beta-Ga2O3 (space group C2/m, #12), Co incorporated on the Ga sublattice, charge -1, spin 3/2, on the Ga site with 6 O at a mean 2.00 Å, about Cs symmetry, nucleus: O with 2 Ga at 1.80 to 1.89 Å and 1 Co at 2.05 Å, 2.05 Å from the atom with the most spin, mean of 2 alike | PBEsol on HSE06 geometries | ¹⁷O isotropic hyperfine coupling constant: -15.9 MHz | electron–nuclear dipolar coupling constant T for ¹⁷O (A∥ = A_iso + 2T): -3.34 MHz | Voronoi spin population of the atom: 0.072 electrons
wurtzite ZnO (space group P6_3mc, #186), N incorporated on the O sublattice, charge 0, spin 1/2, about Cs symmetry, nucleus: O with 4 Zn at 1.97 to 1.99 Å, 3.16 Å from the atom with the most spin, mean of 2 alike | PBEsol on HSE06 geometries (remark: its structure isn't quite that of the measured centre) | ¹⁷O isotropic hyperfine coupling constant: -5.04 MHz | electron–nuclear dipolar coupling constant T for ¹⁷O (A∥ = A_iso + 2T): -5.45 MHz | ¹⁷O NQCC: -0.32 MHz | Voronoi spin population of the atom: 0.032 electrons
alpha-quartz SiO2, Au interstitial, charge 0, spin 1/2, about C1 symmetry, nucleus: O with 2 Si at 1.62 to 1.70 Å, 2.58 Å from the atom with the most spin | PBEsol on HSE06 geometries (remark: this charge is never the stable one) | ¹⁷O isotropic hyperfine coupling constant: -54.1 MHz | electron–nuclear dipolar coupling constant T for ¹⁷O (A∥ = A_iso + 2T): -23.8 MHz | ¹⁷O NQCC: -4.42 MHz | Voronoi spin population of the atom: 0.149 electrons
monoclinic HfO2 (space group P2_1/c, #14), Ti-vacancy pair (Ti_Hf–V_O), charge -1, spin 1/2, on the O site with 3 Hf at a mean 2.08 Å, about C1 symmetry, nucleus: O with 3 Hf at 2.10 to 2.18 Å and 1 Ti at 2.41 Å, 2.41 Å from the atom with the most spin | r2SCAN on HSE06 geometries (remark: in a test radical the isotropic part was over 25% off the all-electron value) | ¹⁷O isotropic hyperfine coupling constant: -6.97 MHz | electron–nuclear dipolar coupling constant T for ¹⁷O (A∥ = A_iso + 2T): -0.80 MHz
corundum (Al2O3), F-vacancy pair (F_O–V_O), charge 0, spin 1/2, about C1 symmetry, nucleus: O with 4 Al at 1.84 to 1.98 Å, 3.79 Å from the atom with the most spin | PBEsol on HSE06 geometries | ¹⁷O isotropic hyperfine coupling constant: -32.1 MHz | electron–nuclear dipolar coupling constant T for ¹⁷O (A∥ = A_iso + 2T): -2.75 MHz | ¹⁷O NQCC: 2.29 MHz | Voronoi spin population of the atom: 0.021 electrons
InGaZnO4 (space group P2/m, #10), Rh incorporated on the Ga sublattice, Ga and Zn ordered in rows, charge +1, spin 1/2, about Cs symmetry, nucleus: O with 1 Rh at 1.86 Å and 2 Zn at 2.06 Å, 1.86 Å from the atom with the most spin | DD-PBE0 on HSE06 geometries | ¹⁷O isotropic hyperfine coupling constant: -10.7 MHz | electron–nuclear dipolar coupling constant T for ¹⁷O (A∥ = A_iso + 2T): -21.5 MHz | ¹⁷O NQCC: -9.26 MHz | Voronoi spin population of the atom: 0.106 electrons
baddeleyite (ZrO2), Fe incorporated on the Zr sublattice, charge +2, spin 3, about C1 symmetry, nucleus: O with 1 Fe at 1.94 Å and 3 Zr at 2.26 to 2.73 Å, 1.94 Å from the atom with the most spin | DFT-HSE06 | ¹⁷O isotropic hyperfine coupling constant: -6.89 MHz | electron–nuclear dipolar coupling constant T for ¹⁷O (A∥ = A_iso + 2T): -3.30 MHz | ¹⁷O NQCC: -3.44 MHz | asymmetry parameter of the electric-field-gradient (EFG) tensor: 0.82 | Voronoi spin population of the atom: 0.148 electrons | N_s↑ − N_s↓ in the atom's PAW sphere: 0.006 electrons
anatase TiO2 (space group I41/amd), Fe on Ti's site, charge +2, spin 2, about Cs symmetry, nucleus: O with 1 Fe at 1.84 Å and 2 Ti at 1.98 Å, 1.84 Å from the atom with the most spin | DD-PBE0 on HSE06 geometries (remark: a lower, rearranged state exists) | ¹⁷O isotropic hyperfine coupling constant: -2.41 MHz | electron–nuclear dipolar coupling constant T for ¹⁷O (A∥ = A_iso + 2T): -5.01 MHz | ¹⁷O NQCC: -4.60 MHz | Voronoi spin population of the atom: 0.046 electrons
Si2N2O (space group Cmc2_1, #36), O-H pair (O_N–H_i), charge +1, spin 1/2, about C1 symmetry, nucleus: O with 2 Si at 1.62 to 1.63 Å, 2.81 Å from the atom with the most spin | DFT-HSE06 (remark: this charge is never the stable one) | ¹⁷O isotropic hyperfine coupling constant: -0.31 MHz | electron–nuclear dipolar coupling constant T for ¹⁷O (A∥ = A_iso + 2T): -1.06 MHz | ¹⁷O NQCC: -5.38 MHz | asymmetry parameter of the electric-field-gradient (EFG) tensor: 0.08 | Voronoi spin population of the atom: 0.005 electrons | p-orbital spin population in the atom's PAW sphere: 0.003 electrons
bixbyite In2O3 (space group Ia-3, #206), N incorporated on the O sublattice, charge +3, spin 1, about C1 symmetry, nucleus: O with 4 In at 2.06 to 2.30 Å, 3.22 Å from the atom with the most spin | PBEsol on HSE06 geometries | ¹⁷O isotropic hyperfine coupling constant: -1.97 MHz | electron–nuclear dipolar coupling constant T for ¹⁷O (A∥ = A_iso + 2T): -2.37 MHz | ¹⁷O NQCC: -1.59 MHz | Voronoi spin population of the atom: 0.028 electrons
argutite (GeO2), Ge vacancy, charge -1, spin 1/2, about Cs symmetry, nucleus: O with 1 O at 1.33 Å, part of the defect and with the most spin | r2SCAN on HSE06 geometries (remark: the state is in doubt; in a test radical the isotropic part was over 25% off the all-electron value) | ¹⁷O isotropic hyperfine coupling constant: -100 MHz | electron–nuclear dipolar coupling constant T for ¹⁷O (A∥ = A_iso + 2T): -130 MHz